Computed values

| Formula | Symmetry | System | Method | Result |
|---|---|---|---|---|
| tetragonal CsO6Os2 | I41/amd, no. 141 | Sr dopant on a Cs site, 1-in-4 replacement | r²SCAN | density of states N(E) averaged over approximately EF ± 0.4 eV 0.556 states/eV per atom |
| Fe4Co | R-3m | (0001) surface, 8.2 Å film | GGA-PBE | net spin moment 2.47 μB per atom |